Simulation summary

We ran r²SCAN on nickel substituting for silver (Ni_Ag) (site 2 of 3) in Cu5Ag3 [P4mm] (1 in 12) and found that its unit-cell parameter a is 2.786 Å, its c-axis lattice parameter is 13.85 Å, its average distance from the impurity site to the 12 nearest atoms is 2.628 Å and its atomic volume change ΔΩ/Ω0 is -1.598 %. When Ba2Zr3O8 [C2/m] is calculated with HSE, the unit-cell parameter a is 12.52 Å, the lattice constant b is 6.612 Å, the c-axis lattice parameter is 5.548 Å, the D_calc is 5.222 g/cc, the average nearest-neighbour interatomic distance is 2.154 Å and the lattice angle β of the conventional cell is 110.5 deg.